Computed values

Crystal	Symmetry	Case	Theory	sum of Hf atomic spin populations [electrons]	sum of O atomic spin populations [electrons]	sum of Te atomic spin populations [electrons]
monoclinic HfO2	#14	O-site Te, q = -1, S = 1/2, 3-fold coordinated O site with a mean Hf–O distance of 2.08 Å, approximate C1 symmetry	PBEsol on HSE06 geometries	0.66	0.33	0.01